With HSE06, we obtain for zinc monoxide a computed least direct gap of 2.52 eV. In the lab, it shows a band gap of 3.37 eV (300 K).